| Compound | System | Theory | Remark | ¹⁴N isotropic hyperfine coupling constant [MHz] | Dipolar hyperfine coupling T of ¹⁴N (A∥ = A_iso + 2T) [MHz] |
|---|---|---|---|---|---|
| β-silicon nitride | B-C pair (B_Si–C_Si), charge 0, spin 1/2, about C1 symmetry, nucleus: N with 3 Si at 1.74 to 1.75 Å, 2.76 Å from the atom with the most spin | r2SCAN on HSE06 geometries | in a test radical the isotropic part was over 25% off the all-electron value | 8.31 | 4.42 |